First-principles data

r²SCAN run on ZrRhAs (#216), T/K = 600 finished: cubic forces at classical thermal displacements percent of harmonic = 18, four phonon percent of heat carrying phonons scattering = 12, tunnelling percent of conductivity = 1
r²SCAN + spin-orbit coupling run on Cd4OF6 (#137), p-type carriers (remark: The holes are so heavy that they may hop rather than move in bands, which the calculation assumes) finished: Seebeck coefficient at 900 K (doping 1e+18 per cm³) = 866 μV/K, Seebeck coefficient at 900 K (doping 1e+19 per cm³) = 668 μV/K, Seebeck coefficient at 900 K (doping 1e+20 per cm³) = 469 μV/K, Seebeck coefficient at 900 K (doping 1e+21 per cm³) = 270 μV/K
r²SCAN run on Fe3Co (#65) finished: rms displacement at 298 K (Fe, a) = 0.060 Å, rms displacement at 298 K (Fe, b) = 0.060 Å, rms displacement at 298 K (Fe, c) = 0.060 Å, rms displacement at 298 K (Co, a) = 0.059 Å, rms displacement at 298 K (Co, b) = 0.059 Å, rms displacement at 298 K (Co, c) = 0.059 Å
r²SCAN+rVV10 run on Cs2AgTaS4 (Fddd) (remark: without LO-TO splitting) finished: highest zone-center phonon frequency = 428 cm-1
r²SCAN run on Sr3MgSiN4 (Pnna) finished: electron Frohlich coupling = 1.40, electron polaron binding = 75 meV, electron polaron mass = 0.52 m_e, mean longitudinal polar phonon = 52 meV
HSE06 run on MnSiS4 (C2/m) finished: electronic permittivity = 9.49, refractive index = 3.08, birefringence = 1.228, reflectance below the gap = 0.260, electronic polarisability = 19.4 Å³ per formula unit
r²SCAN run on SmPO4 (#181) finished: largest Pockels coefficient = 0.07 pm/V, largest n3r = 0.33 pm/V, largest n3r over the permittivity along the field = 0.05 pm/V
HSE06 run on Sr2NiTeO6 (#87) finished: electronic permittivity = 3.80, refractive index = 1.95, birefringence = 0.016, reflectance below the gap = 0.104, electronic polarisability = 14.3 Å³ per formula unit